{"compound": "ordered AlP0.75As0.25 (010) surface", "space_group": "Cm", "system": "film 7.8 angstroms in thickness", "method": "PBE+D3(BJ)", "remark": "doubtful: it includes the strain energy of another functional's geometry", "specific surface energy [J/m²]": 1.1}
{"compound": "BAlAsSb (11-20) surface", "space_group": "R3m", "system": "film 5.8 angstroms in thickness", "method": "PBE+rVV10L", "vacuum work function [eV]": 4.9}
{"compound": "Zn4BeSe5 (100) surface", "space_group": "I-4m2", "system": "film 7.9 angstroms in thickness", "method": "PET-OMat-S (machine-learned potential)", "specific surface energy [J/m²]": 0.3}
{"compound": "barium diselenide (010) surface", "space_group": "C2/c", "system": "film 7.2 angstroms in thickness", "method": "r2SCAN meta-GGA", "ionization energy [eV]": 3.9}
{"compound": "SiGeO4", "space_group": "C2221", "method": "DFT (PBEsol)", "mean bond length at the Ge site for 4-fold coordination [Å]": 1.744}
{"compound": "Na2BaS2", "space_group": "P-3m1", "system": "neutral S self-interstitial, 30 atoms per supercell, pure elements as reference", "method": "DFT (PBE)", "remark": "doubtful: it includes the strain energy of another functional's geometry", "E_form [eV]": 0.9}
{"compound": "AlIn2PAs2 (010) surface", "space_group": "Cm", "system": "film 6.3 angstroms in thickness", "method": "HSE06@PBE", "ionization energy [eV]": 5.6}
{"compound": "Hg2CdTe3", "space_group": "C2", "system": "Cu-for-Hg substitution, sublattice concentration 1/8", "method": "r2SCAN meta-GGA", "substitutional energy [eV]": 0.9}
{"compound": "PtHfSe2Te2", "system": "neutral Te-on-Se antisite (next to 1 Hf and 2 Pt) in a sheet, 36-atom supercell", "method": "r2SCAN+D3(BJ)-ATM", "remark": "doubtful", "vacuum work function [eV]": 4.3}
{"compound": "ordered TaW0.5Mo0.5 (010) surface", "space_group": "Immm", "system": "film 9.2 angstroms in thickness", "method": "SevenNet-0 (machine-learned potential)", "specific surface energy [J/m²]": 2.5}
{"compound": "Ga3PAs2", "space_group": "P63mc", "method": "DFT (PBEsol)", "theoretical direct gap Eg,dir [eV]": 0.729}
{"compound": "beta-Sn", "space_group": "I41/amd", "method": "DFT (PBE)", "electronic density of states near the Fermi level (within about 0.4 eV) [states/eV per atom]": 0.506}